FeCoNi2 [P4/mmm] by r²SCAN => lowest optical-branch frequency at the BZ center (negative for an imaginary mode) 198.6 cm-1